{"formula": "Au2Y3La", "sg": "#26", "xc": "r2SCAN", "principal EFG component Vzz at the La site [×10²¹ V/m²]": -4.93, "asymmetry parameter of the electric field gradient at La": 0.89, "magnitude of CQ(La) [MHz]": 24.5, "La NQR frequency ν_NQR (highest line) [MHz]": 4.81}
{"formula": "SnCuSbS4", "sg": "#74", "xc": "r2SCAN", "principal EFG component Vzz at the Sb site [×10²¹ V/m²]": -2.91, "asymmetry parameter of the electric field gradient at Sb": 0.31, "magnitude of CQ(Sb) [MHz]": 38.3, "Sb NQR frequency ν_NQR (highest line) [MHz]": 11.3}
{"formula": "InCa6N5", "sg": "#193", "xc": "r2SCAN", "principal EFG component Vzz at the Ca site [×10²¹ V/m²]": 2.99, "asymmetry parameter of the electric field gradient at Ca": 0.53, "magnitude of CQ(Ca) [MHz]": 2.95, "Ca NQR frequency ν_NQR (highest line) [MHz]": 0.613, "principal EFG component Vzz at the In site [×10²¹ V/m²]": 37.4, "asymmetry parameter of the electric field gradient at In": 0.00}
{"formula": "Al5CuZr2", "sg": "#55", "xc": "r2SCAN", "principal EFG component Vzz at the Zr site [×10²¹ V/m²]": 0.82, "asymmetry parameter of the electric field gradient at Zr": 0.23, "magnitude of CQ(Zr) [MHz]": 3.49, "Zr NQR frequency ν_NQR (highest line) [MHz]": 1.04, "principal EFG component Vzz at the Cu site [×10²¹ V/m²]": 3.31, "asymmetry parameter of the electric field gradient at Cu": 0.00}
{"formula": "Li2CeO3", "sg": "Cmmm", "xc": "r2SCAN", "principal EFG component Vzz at the Li site [×10²¹ V/m²]": 0.172, "asymmetry parameter of the electric field gradient at Li": 0.90, "magnitude of CQ(Li) [MHz]": 0.167, "Li NQR frequency ν_NQR (highest line) [MHz]": 0.094, "principal EFG component Vzz at the Ce site [×10²¹ V/m²]": -20.0, "asymmetry parameter of the electric field gradient at Ce": 0.93}
{"formula": "GaCo2Sr", "sg": "#194", "xc": "r2SCAN", "principal EFG component Vzz at the Sr site [×10²¹ V/m²]": -11.5, "asymmetry parameter of the electric field gradient at Sr": 0.00, "magnitude of CQ(Sr) [MHz]": 84.9, "Sr NQR frequency ν_NQR (highest line) [MHz]": 14.1, "principal EFG component Vzz at the Co site [×10²¹ V/m²]": 2.03, "asymmetry parameter of the electric field gradient at Co": 0.00}
{"formula": "In2ZnAg2", "sg": "#15", "xc": "r2SCAN", "principal EFG component Vzz at the In site [×10²¹ V/m²]": 4.87, "asymmetry parameter of the electric field gradient at In": 0.39, "magnitude of CQ(In) [MHz]": 90.9, "In NQR frequency ν_NQR (highest line) [MHz]": 15.0}
{"formula": "TlMoO2F3", "sg": "Imma", "xc": "r2SCAN+rVV10", "principal EFG component Vzz at the Tl site [×10²¹ V/m²]": 11.5, "asymmetry parameter of the electric field gradient at Tl": 0.69, "principal EFG component Vzz at the Mo site [×10²¹ V/m²]": -5.97, "asymmetry parameter of the electric field gradient at Mo": 0.20, "magnitude of CQ(Mo) [MHz]": 3.18, "Mo NQR frequency ν_NQR (highest line) [MHz]": 0.946}
{"formula": "BiGa2Zr5", "sg": "#140", "xc": "r2SCAN", "principal EFG component Vzz at the Ga site [×10²¹ V/m²]": -4.64, "asymmetry parameter of the electric field gradient at Ga": 0.98, "magnitude of CQ(Ga) [MHz]": 19.2, "Ga NQR frequency ν_NQR (highest line) [MHz]": 11.0, "principal EFG component Vzz at the Bi site [×10²¹ V/m²]": 6.00, "asymmetry parameter of the electric field gradient at Bi": 0.00}
{"formula": "Mg3IrGa", "sg": "Pmmn", "xc": "r2SCAN", "principal EFG component Vzz at the Ga site [×10²¹ V/m²]": -11.4, "asymmetry parameter of the electric field gradient at Ga": 0.73, "magnitude of CQ(Ga) [MHz]": 47.1, "Ga NQR frequency ν_NQR (highest line) [MHz]": 25.6}
{"formula": "NiCrHf2", "sg": "#123", "xc": "r2SCAN", "principal EFG component Vzz at the Hf site [×10²¹ V/m²]": 0.27, "asymmetry parameter of the electric field gradient at Hf": 0.00, "magnitude of CQ(Hf) [MHz]": 22.2, "Hf NQR frequency ν_NQR (highest line) [MHz]": 4.75, "principal EFG component Vzz at the Cr site [×10²¹ V/m²]": 2.92, "asymmetry parameter of the electric field gradient at Cr": 0.00}
{"formula": "AlZnAg", "sg": "#44", "xc": "r2SCAN", "principal EFG component Vzz at the Ag site [×10²¹ V/m²]": -5.27, "asymmetry parameter of the electric field gradient at Ag": 0.03, "principal EFG component Vzz at the Zn site [×10²¹ V/m²]": -2.80, "asymmetry parameter of the electric field gradient at Zn": 0.79, "magnitude of CQ(Zn) [MHz]": 8.25, "Zn NQR frequency ν_NQR (highest line) [MHz]": 2.26}
{"formula": "Ba4CeZr3O12", "sg": "Im-3m", "xc": "r2SCAN", "principal EFG component Vzz at the Ba site [×10²¹ V/m²]": 3.28, "asymmetry parameter of the electric field gradient at Ba": 0.00, "magnitude of CQ(Ba) [MHz]": 18.7, "Ba NQR frequency ν_NQR (highest line) [MHz]": 9.36, "principal EFG component Vzz at the Ce site [×10²¹ V/m²]": 0.00, "principal EFG component Vzz at the Zr site [×10²¹ V/m²]": -5.70}
{"formula": "UCs2I2Cl4", "sg": "#139", "xc": "r2SCAN+U", "principal EFG component Vzz at the Cs site [×10²¹ V/m²]": 2.55, "asymmetry parameter of the electric field gradient at Cs": 0.00, "magnitude of CQ(Cs) [MHz]": 0.211, "Cs NQR frequency ν_NQR (highest line) [MHz]": 0.045, "principal EFG component Vzz at the I site [×10²¹ V/m²]": 10.8, "asymmetry parameter of the electric field gradient at I": 0.00}
{"formula": "IrNbP", "sg": "#62", "xc": "r2SCAN", "principal EFG component Vzz at the Nb site [×10²¹ V/m²]": -7.65, "asymmetry parameter of the electric field gradient at Nb": 0.31, "magnitude of CQ(Nb) [MHz]": 59.2, "Nb NQR frequency ν_NQR (highest line) [MHz]": 9.78, "principal EFG component Vzz at the P site [×10²¹ V/m²]": -2.45, "asymmetry parameter of the electric field gradient at P": 0.32}
{"formula": "ZnCu2La", "sg": "#166", "xc": "r2SCAN", "principal EFG component Vzz at the La site [×10²¹ V/m²]": -4.52, "asymmetry parameter of the electric field gradient at La": 0.00, "magnitude of CQ(La) [MHz]": 22.5, "La NQR frequency ν_NQR (highest line) [MHz]": 4.82, "principal EFG component Vzz at the Cu site [×10²¹ V/m²]": 7.99, "asymmetry parameter of the electric field gradient at Cu": 0.00}